Calculated properties

| crystal | space group | method | unscreened plasma frequency [eV] | √⟨v_F²⟩ [×10⁵ m/s] | product of electrical resistivity ρ and carrier mean free path λ [×10⁻¹⁶ Ω m²] | min. plasma freq. [eV] | maximum plasma frequency [eV] | best-axis ρλ [×10⁻¹⁶ Ω m²] |
|---|---|---|---|---|---|---|---|---|
| MgIr3 | Imm2 | DFT (r2SCAN) | 5.69 | 6.42 | 10.3 | 3.81 | 7.39 | 6.49 |
| VFePt$_6$ | P4/mmm, #123 | DFT (r2SCAN) | 3.98 | 3.60 | 12.1 | 3.11 | 4.36 | 10.4 |
| AgBi2GeTe4 | P2/m | r2SCAN+rVV10 | 5.46 | 8.21 | 14.6 | 5.22 | 5.77 | 13.6 |
| Ba$_2$CuAg$_3$Sb$_4$ | P-4m2, #115 | r2SCAN+rVV10 | 4.36 | 7.68 | 21.6 | 1.99 | 5.15 | 16.0 |
| Zr$_4$AuAs | P4/mcc, #124 | DFT (r2SCAN) | 3.20 | 3.37 | 18.1 | 2.59 | 4.16 | 12.9 |
| CrGeSe$_4$ | C2/m, #12 | r2SCAN+rVV10 | 2.20 | 3.05 | 32.7 | 1.02 | 3.29 | 14.8 |
| Sc$_2$Pt$_3$Si$_5$ | Ibam, #72 | DFT (r2SCAN) | 2.55 | 4.03 | 33.0 | 1.80 | 2.99 | 25.5 |
| V$_5$Cr$_4$Fe | P4/mmm, #123 | DFT (r2SCAN) | 4.80 | 3.94 | 9.31 | 4.08 | 5.13 | 8.01 |
| Ca$_2$CuGe$_3$ | P6/mmm, #191 | DFT (r2SCAN) | 2.89 | 5.20 | 32.2 | 2.48 | 3.56 | 22.9 |
| Y$_3$Co$_2$Sn$_7$ | Cmmm, #65 | DFT (r2SCAN) | 3.37 | 4.32 | 19.8 | 2.08 | 3.99 | 14.3 |
| GdPt$_2$In | P6$_3$/mmc, #194 | DFT (r2SCAN) | 4.82 | 6.18 | 14.2 | 4.35 | 5.04 | 13.1 |
| MgNi$_2$Pd$_8$ | P-1, #2 | DFT (r2SCAN) | 3.99 | 3.62 | 14.1 | 3.90 | 4.07 | 13.4 |
| Ni$_7$Au$_2$ | P-31m, #162 | DFT (r2SCAN) | 5.90 | 3.60 | 7.81 | 5.74 | 5.98 | 7.72 |
| Ta$_4$Nb$_3$Pd | P4/mmm, #123 | DFT (r2SCAN) | 5.69 | 4.91 | 8.00 | 4.41 | 6.23 | 6.58 |
| WNiRhPt$_3$ | Cmcm, #63 | DFT (r2SCAN) | 3.96 | 3.48 | 11.7 | 2.34 | 5.95 | 5.52 |
| Mg$_5$Pt$_6$In | Immm, #71 | DFT (r2SCAN) | 6.54 | 11.6 | 13.6 | 5.52 | 8.08 | 8.95 |